First-principles data

formula	symmetry	theory	remark	result
Mg1 S3 Si1	P2$_1$/m, monoclinic	r²SCAN+rVV10	without LO-TO splitting	ω$_{max}$(Γ) 610 cm^-1
Ni4 O8 Zn1	R-3m, rhombohedral	r²SCAN+U	-	per-axis rms displacement of Zn atoms from equilibrium at 0 K 0.044 Å; per-axis rms displacement of Ni atoms from equilibrium at 0 K 0.034 Å; per-axis rms displacement of O atoms from equilibrium at 0 K 0.050 Å